Calculated properties

- tetragonal Cs4AmO5 in I4: DFT-HSE06 calculated bandgap energy 2.3 eV
- rhombohedral Cu2SnCl6 in R-3: r2SCAN+rVV10 shifted to the HSE06 gap refractive index perpendicular to the c axis at 589 nm 2.66, refractive index along the c axis at 589 nm 2.05